Computed values

When a-Al$_{0.5}$Mg$_{0.5}$O$_{0.91}$N$_{0.23}$/4H-SiC is calculated with r²SCAN (remark: a learned potential made the glass), the insulator density is 2.876 g/cm³ and the insulator's optical permittivity is 3.073.

When the amorphous-SiO$_2$/mostly crystalline HfO$_2$ interface with an oxide layer of Gd and Sr in a 75:25 ratio is calculated with r²SCAN (remark: a learned potential made the glass), the threshold shift is -0.618 V, the added thickness is 2.610 Å and the energy per cation from its crystalline oxide is -0.407 eV.

When Pmn21 Cu2HgSiSe4(110) on I4/mmm Bi2O2Se(112) is calculated with r2SCAN+rVV10 with HSE06 band edges, the valence offset (film less substrate) is 0.50 eV.

When the Ta$_2$C/Ga$_2$AsP (001) metal-semiconductor junction is calculated with r2SCAN with HSE06 band edges (remark: this method failed its lab check), the electron barrier is 0.81 eV and the hole barrier is 1.00 eV.

We ran r2SCAN+rVV10 with HSE06 band edges on a monoclinic PbTi$_3$O$_7$ (001)/hexagonal MoS$_2$ (0001) stack and found that its valence offset (film less substrate) is -0.63 eV and its conduction offset (film less substrate) is 1.21 eV.

When the In$_x$Al$_{1-x}$P (x = 0.3125)–AlAs heterointerface on GaAs(110) is calculated with HSE06 + spin-orbit coupling, the electron barrier from the first layer into the second is 0.064 eV, the hole barrier from the first layer into the second is -0.267 eV, the computed first layer's gap is 2.172 eV and the computed second layer's gap is 1.969 eV.

We ran r2SCAN+rVV10 on TiSi$_2$ (021) (Cmcm) deposited on rhombohedral RbDyO$_2$ (10$\bar{1}$4) and found that its shortest distance across is 1.76 Å and its interface dipole is 3.90 eV.

When Ag (001)/fluorite-type CeO$_2$ (111) is calculated with r2SCAN+rVV10, the spacing is 2.11 Å.